Computed values

According to GGA-PBEsol, Mn<sub>2</sub>Au<sub>3</sub> (space group No. 139) (+3% (001) biaxial strain) has a strain component in the direction normal to (001) of -2.822 %.
According to GGA-PBEsol, UCoSb<sub>2</sub> (space group No. 129) (remark: not the ground state; without LO-TO splitting) has an ω<sub>max</sub>(Γ) of 207 cm⁻¹.
According to LDA, Xe (space group Fm-3m) (at 4 GPa) has a directionally averaged hole effective mass (harmonic mean) of 0.674 m_e, an arithmetic mean of the Voigt and Reuss shear moduli of 12.08 GPa, a Hill-averaged Young's modulus of 31.58 GPa, a C<sub>11</sub> of 36.33 GPa and a C<sub>12</sub> of 22.67 GPa.
At the HISS level, Sr<sub>2</sub>CuPBi (space group No. 11) shows an average volume per atom of 30.3 Å³ per atom.